## hexagonal ScTi₆W (P-6m2)
r²SCAN+rVV10 results
N(E) within ~0.2 eV of E_F: 1.161 states/eV per atom

## monoclinic MoCrB₈ (C2/m)
TPSS results
N(E) within ~0.2 eV of E_F: 0.107 states/eV per atom

## NaFeO2 (R-3m), +1.6% uniaxial strain along [0001], other dimensions held
PBEsol results
N(E) within ~0.2 eV of E_F: 0.812 states/eV per atom
mean Fermi velocity ⟨v_F⟩: 0.501 10⁵ m/s
DOS spin polarization near E_F: -100 %
largest local magnetic moment (spin contribution): 0.938 μB
experiment: unstrained NaFeO2 (β, Pna21): ordered moment 4.2 μB (for Fe, 290 K)

## trigonal Cd₂NF (P-3m1), lattice parameters set to Ca₂NF values
PBE results
N(E) within ~0.2 eV of E_F: 0.186 states/eV per atom
mean Fermi velocity ⟨v_F⟩: 1.977 10⁵ m/s

## nickeline (nickel arsenide), uniaxially strained by +2.25% along [11-20]
revTPSS results
N(E) within ~0.2 eV of E_F: 0.602 states/eV per atom
mean Fermi velocity ⟨v_F⟩: 5.280 10⁵ m/s

## γ-nickel
PBEsol results
N(E) within ~0.2 eV of E_F: 1.620 states/eV per atom
mean Fermi velocity ⟨v_F⟩: 2.935 10⁵ m/s
DOS spin polarization near E_F: -79.21 %
largest local magnetic moment (spin contribution): 0.695 μB
experiment: ordered moment 0.6 μB (fcc, for Ni, 0 K, neutron diffraction)

## hexagonal LiPt₂Sn (P6₃/mmc)
LDA results
remark: doubtful
N(E) within ~0.2 eV of E_F: 0.393 states/eV per atom

## cubic AuAl (Fd-3m)
revPBE results
N(E) within ~0.2 eV of E_F: 0.498 states/eV per atom
mean Fermi velocity ⟨v_F⟩: 8.748 10⁵ m/s

## monoclinic HfTaNb₂N₄ (C2/m), uniaxially strained by -1% along [100]
PBE results
N(E) within ~0.2 eV of E_F: 0.320 states/eV per atom
E_strain: 1.082 meV per atom
uniaxial tensile stress (negative in compression): -2.846 GPa

## hexagonal In₆GeS (P-6m2)
rSCAN results
N(E) within ~0.2 eV of E_F: 0.418 states/eV per atom

## Cu2Co3Ni3 (P-4m2)
MS2 results
N(E) within ~0.2 eV of E_F: 0.692 states/eV per atom
DOS spin polarization near E_F: -53.60 %
largest local magnetic moment (spin contribution): 1.895 μB

## orthorhombic Hf₂ZrTi₂N₅ (Imm2)
PBEsol results
N(E) within ~0.2 eV of E_F: 0.346 states/eV per atom

## rhombohedral silicon carbide (R3m)
GFN1-xTB (tight binding) results
N(E) within ~0.2 eV of E_F: 0.142 states/eV per atom

## HfTi2NbN4 (P2/m)
LDA results
N(E) within ~0.2 eV of E_F: 0.414 states/eV per atom

## hexagonal osmium (P6₃/mmc), uniaxially strained by +2% along [11-20]
LDA results
N(E) within ~0.2 eV of E_F: 0.571 states/eV per atom
mean Fermi velocity ⟨v_F⟩: 8.020 10⁵ m/s
E_strain: 10.56 meV per atom
uniaxial tensile stress (negative in compression): 12.55 GPa

## tetragonal ZnVO₂S (P4/mmm)
LDA results
N(E) within ~0.2 eV of E_F: 0.455 states/eV per atom
largest local magnetic moment (spin contribution): 0.298 μB